First-principles data

formula, space group, case, theory, remark, result
Pd2Si (dipalladium silicide), P-62m, "O interstitial (O(i)), most stable site, O taken from H2O with release of H2", RPBE on rescaled r2SCAN geometries, not checked against measurements, solution energy E_sol excluding zero-point energy 2.23 eV; zero-point-corrected dissolution energy (zero-point term from r²SCAN) 2.01 eV
a-HfO2 (6.7 OH/nm²), -, "reaction O-H* + MoCl5 → O-MoCl4* + HCl, 1.19 nm² cell", ωB97M-V//r2SCAN+rVV10, r2SCAN+rVV10 missed its lab check on barriers; includes a rearrangement of the surface; one patch of a glass that a learned potential made; the saddle may be that of another motion, "ETS − EIS, with the adsorbed state as initial state (IS) 0.88 eV"
WO3 (tungstia), P2_1/c, K interstitial (K(i)), DFT-r2SCAN, -, QTAIM charge of the K atom with the defect in the +1 charge state 0.82 e
paratellurite (tellurium(IV) oxide), -, Si substituting for Te (SiTe), r2SCAN with HSE06 band edges, the host's gap may be too narrow; the carriers probably lie mostly on the host's atoms, (0/2−) charge transition level above the VBM 3.18 eV; (0/2−) charge transition level below the CBM 0.99 eV
a-In–Ga–Zn–O with cation ratio In:Ga:Zn = 2:2:1, -, "O atom (bonded to 1 In, 1 Ga and 2 Zn; 3.36 Å from the defect) at interstitial H (charge +1; as a hydroxyl; nearest metals Ga at 2.3 Å, Ga at 2.3 Å, Zn at 2.4 Å, Zn at 2.5 Å and In at 2.6 Å)", DFT-r2SCAN, such values missed their lab check; a learned potential made the glass; includes a lasting rearrangement of the glass, NQCC C_Q for ¹⁷O -3.56 MHz; EFG asymmetry parameter η 0.07
Cl/Si(100)-(2×1) with Cl-Si-Si-Cl dimers, -, "etch step (*O)(*Si)(*SiCl)SiCl + HCl(g) → (*Si)(*SiCl)SiCl2···*OH (HCl adding across the Si-O back bond; O inserted in one of its back bonds), 1.18 nm² cell", HSE06-D3(BJ)//r2SCAN+rVV10 with a ωB97M-V cluster correction, not checked against measurements, reactant adsorption energy (negative if bound) -0.14 eV; E_rxn (product minus isolated reactants) 1.14 eV
"a-InGaZnO4 (low density, 5.24 g/cc)", -, "Ga atom (bonded to 4 O; 3.24 Å from the defect) at interstitial H (charge -1; as a hydroxyl; nearest metals In at 2.6 Å, Zn at 2.6 Å, Ga at 3.0 Å, Ga at 3.0 Å and Ga at 3.1 Å)", DFT-r2SCAN, "not checked against measurements; a learned potential made the glass; metals trap two of the electrons, and in HSE06 such forms are almost never as stable as charge +1; without the cell's charged background, about 0.2 eV higher per unit of positive charge; with the core hole its sign may differ", "initial-state contribution to the Ga 1s binding energy shift from the average over Ga atoms in the defect-free film -0.12 eV; initial-state contribution to the Ga 1s binding energy shift, referenced to the same atom with no defect present -0.12 eV"
gaseous SiHMeCl2, -, name: dichloro(methyl)silane, B2GP-PLYP-D3(BJ)//ωB97X-D3(BJ), not checked against measurements, IE_v 11.17 eV; adiabatic ionisation potential (AIP) 10.53 eV
a-InZnO (In:Zn = 1:1), -, "O vacancy (charge +1; the missing O was bonded to 1 In and 3 Zn; nearest metals In at 1.7 Å, Zn at 2.2 Å, Zn at 2.4 Å, Zn at 2.9 Å and Zn at 3.3 Å)", HSE06 on r2SCAN geometries, not checked against measurements; a learned potential made the glass; it may ionize in a larger cell; this form is never the stable one in HSE06, "square root of the second central moment of the full EPR spectrum due to In, Ga and H hyperfine interactions 400.6 mT; root-mean-square width of the entire electron spin resonance spectrum arising from indium, gallium and hydrogen hyperfine interactions (neglecting the nucleus that broadens it most) 8.8 mT; spin-density participation ratio normalised to a cell of about 160 atoms 0.044"
zincblende gallium monoarsenide, -, "Si substituting for As (SiAs), charge -1, Td symmetry", RPBE at r2SCAN's lattice, -, mean Si–Ga distance over 4 neighbors of the defect Si atom in a 64-site cell with one k-point 2.366 angstrom
the reaction CHNH2* → NH2* + CH* on Al-terminated Al3Ti(110), -, -, RPBE//rev-vdW-DF2, -, transition-state energy relative to the adsorbed reactant 0.55 eV
OH adsorbed on bare Pt(111), -, "coverage 0.94 per nm², intact", r2SCAN+rVV10, this method missed its lab check; the program warned about an electronic state, "E_slab+ads − E_slab − E_ads,free -2.33 eV"
"Ta adatom on CsCl-type IrAl(110), one per surface cell", -, 101 Å² surface cell, DFT-r2SCAN, -, mean Al-Ta bond length between added atoms and substrate 2.81 angstrom; mean Ir-Ta bond length between added atoms and substrate 2.38 angstrom
V_O in amorphous Ga-Zn-O (Ga:Zn = 1:2 at. ratio), -, mean over sites, HSE06 (relaxed in HSE06), a learned potential made the glass; not checked against measurements, "lowest single-hop barrier, charge +2, vacancy moving 0.76 eV"
polar orthorhombic (Pca21) Hf0.5Zr0.5O2 with Sb on 6.25% of the cation sites and compensating vacancies on 1.56% of the O sites, -, "stress-free, one quasi-random Hf15Zr15Sb2O63 cell, single domain, axis 1 the long one and 3 along the polarization as counted from fluorite", DFT-r2SCAN, not checked against measurements, elastic stiffness C11 340 GPa; elastic stiffness C22 362 GPa; elastic stiffness C33 362 GPa; elastic stiffness C23 118 GPa; elastic stiffness C13 102 GPa; elastic stiffness C12 133 GPa
N_O in amorphous In-Ga-Zn-O (In:Ga:Zn = 2:1:2), -, "at an O site originally bonded to Zn at 2.03 Å, Zn at 2.08 Å, In at 2.11 Å, In at 2.25 Å", HISS, "a learned potential made the glass; not checked against measurements, and a related check on crystals missed; one site in one model", (+/−) charge transition level below the CBM 1.17 eV; (+/−) charge transition level above the VBM 2.14 eV
β-Si3N4(0001) with 6.0 NH2 and 6.0 NH per nm², -, "band of the symmetric N-H stretch of NH2 bonded to Si (2 modes per cell) at the reacting site after the step N-MoF5* + NH3 → N-MoF4(NH2)* + HF (earlier: MoF6 binds at N-H and loses F as HF; one surface proton had also moved), 1.5 nm² cell", DFT-PBEsol, not checked against measurements; the product may have lower forms, infrared intensity per cell for polarization perpendicular to the surface 1.4 km/mol
bare (001) face of TiSi2 in the C54 structure (Strukturbericht notation), -, "MoCl5 adsorbed, 1.57 nm² cell", r2SCAN+rVV10, the slab has a lower form, minimum Mo(molecule)–Si(surface) distance 2.50 angstrom; minimum Cl(molecule)–Ti(surface) distance 2.34 angstrom; minimum Cl(molecule)–Si(surface) distance 2.71 angstrom; adsorption-induced elongation of the molecule's longest-stretched Mo-Cl bond 15 %; net Bader charge of the adsorbed molecule -1.87 e
short-circuited Pt(001)/PbTiO3(001)/Pt(001) capacitor with a tetragonal P4mm film, -, "17 cation planes thick, ending in PbO, at -1% biaxial strain, fcc Pt strained to fit the film, abrupt single-domain model", PBEsol with a finer k-mesh on r2SCAN+rVV10 geometries, the same calculation in r2SCAN+rVV10 missed its lab check; includes any change in the interface's bonding, Φn(P away from electrode) − Φn(P toward electrode) 0.40 eV
bare W(110), -, "Hf(NO3)4 adsorbed on a full inhibitor layer of butanethiol (bound by BuSH → C4H9* + S* + ½ H2; 2.7 per nm²), 1.48 nm² cell", transition-state theory on r2SCAN+rVV10, "not checked against measurements; the adsorbed precursor is ionized, so this holds only at about one per cell; with estimated vibrations", Arrhenius desorption activation energy of the intact molecule at 250 °C 0.88 eV; log10(A_des / s⁻¹) for molecular desorption at 250 °C 17.7; log10 k_des (k_des in s⁻¹) for desorption of the intact molecule at 150 °C 7.1; log10 k_des (k_des in s⁻¹) for desorption of the intact molecule at 250 °C 9.2; log10 k_des (k_des in s⁻¹) for desorption of the intact molecule at 350 °C 10.5
GaN, F-43m, "twin lamella three spacings thick on (111), both faces together", DFT-r2SCAN, not checked against measurements, fault energy per unit area -54.7 mJ/m²; unrelaxed fault energy -54.2 mJ/m²
gas-phase reaction Li(dmae) → Li + dmae, -, dmae: 2-dimethylaminoethoxo, CCSD(T)//PBE0-D3(BJ), not checked against measurements, enthalpy of bond dissociation at 298 K 428.1 kJ mol⁻¹
the aqueous cleavage of the Sn-O bond of Sn(OH)3-OSn(OH)3 (a cluster model of SnO2) by OH⁻, -, "6 further explicit waters, etchant at 1 mol/L, hydrolysis", LC-ωPBE-D3(BJ)/SMD//B3LYP-D4, "this method missed its lab check; rough, as its top isn't a saddle; the metal has fewer neighbors than in many solids, so may react far more easily than its film; the metal may hold too few waters; ωB97M-V's barriers on metals are below measured ones; forms with a further bridge, which can be much lower, were left out", Gibbs free energy barrier at 25 °C (largest rise from the reactants or any preceding minimum) 32.7 kJ mol⁻¹; log10 of the per-bond transition state theory rate in s⁻¹ at 25 °C in 1 M etchant 7.1
polar orthorhombic (Pca21) HfO2 with Ba on 6.25% of the cation sites and compensating vacancies on 3.12% of the O sites, -, "stress-free, one quasi-random Hf30Ba2O62 cell, single domain, axis 1 the long one and 3 along the polarization as counted from fluorite", DFT-PBEsol, not checked against measurements, piezoelectric coefficient e33 -1.43 C/m²; piezoelectric coefficient e31 -1.56 C/m²; piezoelectric coefficient e32 -1.76 C/m²; piezoelectric coefficient e15 -0.33 C/m²; piezoelectric coefficient e24 0.46 C/m²
NbPS, Immm, "r2SCAN structure, axes a < b < c", HSE06 + Boltzmann transport with a constant mean free path, the same calculation in r2SCAN missed its lab check; so anisotropic that a polycrystal's value can lie far from the mean, low-field ordinary Hall constant at 295 K for a field applied along the a direction (positive if hole-like) -0.016 ×10⁻¹⁰ m³/C; ordinary low-field Hall coefficient RH for B ∥ b at 295 K (negative for electrons) -22.0 ×10⁻¹⁰ m³/C; low-field ordinary Hall coefficient RH at 295 K for B ∥ c -3.35 ×10⁻¹⁰ m³/C; directional mean of the ordinary Hall coefficient for ωcτ ≪ 1 at 295 K (RH < 0 for electrons) -8.47 ×10⁻¹⁰ m³/C
"a 6-atom W cluster on bare WC(0001), ending in W", -, "lowest form found, unreacted with the surface", DFT-PBEsol, "the same calculation in r2SCAN+rVV10 missed its lab check; a larger cell may hold a lower, longer shape", "energy released per atom when isolated adatoms aggregate into the cluster (positive if exothermic) 0.80 eV; dissociation energy for loss of one atom as an isolated adatom 1.16 eV; formation energy per metal atom (reference: bulk metal) 1.41 eV; per-atom atomization energy of the supported cluster, to free atoms and the bare surface 7.74 eV; fragmentation energy into adsorbed clusters of 4 and 2 atoms 1.34 eV; fragmentation energy into adsorbed clusters of 3 and 3 atoms 2.17 eV"
"adsorbed NH2 on tetragonal MoSi2(112) (Si termination, Si precoverage 16.9 nm⁻²)", -, 1.24 nm² cell, rev-vdW-DF2, the surface itself rearranges; the layer rearranges into a lower form than its reference; the layer has a lower arrangement that the search missed, sum of net atomic Bader charges over the adsorbate -0.75 e; Δφ on adsorption -0.58 eV; upper end of the adsorbate's harmonic vibrational spectrum 3542 1/cm
a free-standing (-111) film of 5 cation layers cut from monoclinic (P21/c) ZrO2, -, with 2 H2O taken up on each face per 44 Å² cell, PBEsol on r2SCAN+rVV10 geometries, not checked against measurements, excess energy over the bulk monoclinic (P21/c) polymorph and free H2O molecules at 0 K 46.6 meV per cation
tetragonal diplatinum silicide, -, -, TASK, not checked against measurements, Fermi surface area (both spin channels included) 28.2 Å⁻²; Fermi velocity averaged over the Fermi surface 13.2 ×10⁵ m/s; N(EF) 0.216 states/(eV atom)
α-cristobalite SiO2 (101) with silanol number αOH = 4.9 nm⁻² (single silanols), -, "Cl atom (in Cl3H2HfO3Ti; bonded to Ti; accepting an H bond from O; one of 3 alike) of the adsorbed product of the step Hf-O-H* + TiCl4 → Hf-O-TiCl3* + HCl (earlier: HfCl4 binds at O-H and loses Cl as HCl, then H2O replaces the grafted group's Cl with OH, releasing HCl (three times)), coverage 0.61 per nm²", r2SCAN on r2SCAN+rVV10 geometries, the product may have lower forms, "ground-state QTAIM charge of Cl -0.61 e; Bader charge on Cl in the core-hole state, including the charge of the hole 0.07 e; increase in the adsorbate's Bader electron population with the core hole (an overestimate of the charge transfer) 0.08; initial-state ΔBE(Cl 2p3/2) range across like atoms (max − min) 0.27 eV"
SiH2CH3* dissociation to SiHCH3* + H* at the (111) surface of copper, -, -, r2SCAN+rVV10//rev-vdW-DF2, the same calculation in rev-vdW-DF2 missed its lab check, transition-state energy relative to the adsorbed reactant 0.28 eV
a-In–Ga–Zn–O with cation ratio In:Ga:Zn = 3:1:1, -, "O atom (bonded to 1 In, 1 Ga and 1 Zn at 1.88 to 2.06 Å), defect-free, quenched sample 1", HSE06 on r2SCAN geometries, such values missed their lab check; a learned potential made the glass, NQCC C_Q for ¹⁷O 3.23 MHz